DFT results

HSE06 predicts that the (110) YFeF6 surface in Fm-3m (8.7 Å film) has a largest spin moment on one atom of 4.265 μB.
LAK predicts that VSn2O6 in C2/m has a largest spin moment on one atom of 1.023 μB.